{"compound": "2H-MoS2:Ta (P63/mmc, [Ta] = 5.8×10²⁰ cm⁻³, 3.12% of Mo sites)", "system": "neutral dopants periodically arranged in the layered bulk, cell fixed to the undoped r2SCAN+rVV10 one, spin-orbit interaction omitted", "method": "TASK on r2SCAN+rVV10 geometries", "remark": "the same calculation in HSE06 missed its lab check", "optical effective mass of holes m*_opt [m0]": 0.826, "bare plasma energy [eV]": 0.981}
{"compound": "InAlP2 (P-4m2) with C on 6.25% of the P sites (1.4×10²¹ cm⁻³)", "system": "ordered alloy, periodic array of neutral dopants, at the undoped r2SCAN lattice, no spin-orbit coupling", "method": "HSE06 on r2SCAN geometries", "remark": "this method missed its lab check", "optical effective mass of holes m*_opt [m0]": 0.682, "bare plasma energy [eV]": 1.66}
{"compound": "InAs (F-43m) with Sn on 3.12% of the As sites (5.6×10²⁰ cm⁻³)", "system": "periodic array of neutral dopants, at the undoped r2SCAN+rVV10 lattice, no spin-orbit coupling", "method": "HSE06 on r2SCAN geometries", "remark": "this method missed its lab check; the mass is rough, as the band is strongly mixed", "optical effective mass of holes m*_opt [m0]": 0.445, "bare plasma energy [eV]": 1.31}
{"compound": "GaAlAs2:Zn (P-4m2, [Zn] = 6.8×10²⁰ cm⁻³, 6.25% of Al sites)", "system": "neutral dopants arranged periodically in an ordered alloy, fixed undoped r2SCAN cell, without spin-orbit interaction", "method": "TASK on r2SCAN geometries", "remark": "the same calculation in HSE06 missed its lab check", "optical effective mass of holes m*_opt [m0]": 0.486, "bare plasma energy [eV]": 1.39}